First-principles data

trigonal bismuth tin sulfide (Bi2Sn5S8) [P-3m1, No. 164], holes in the valence band by HSE06+SOC -> absolute Seebeck coefficient S(T = 600 K) at doping level N = 1e+18 cm⁻³ 75 μV/K, absolute Seebeck coefficient S(T = 600 K) at doping level N = 1e+19 cm⁻³ 82 μV/K, absolute Seebeck coefficient S(T = 600 K) at doping level N = 1e+20 cm⁻³ 106 μV/K, absolute Seebeck coefficient S(T = 600 K) at doping level N = 1e+21 cm⁻³ 31 μV/K
rhombohedral zinc indium tin oxide (ZnIn2SnO6) [R3, No. 146], electron transport by HSE06+SOC -> absolute Seebeck coefficient S(T = 600 K) at doping level N = 1e+18 cm⁻³ -391 μV/K, absolute Seebeck coefficient S(T = 600 K) at doping level N = 1e+19 cm⁻³ -202 μV/K, absolute Seebeck coefficient S(T = 600 K) at doping level N = 1e+20 cm⁻³ -64 μV/K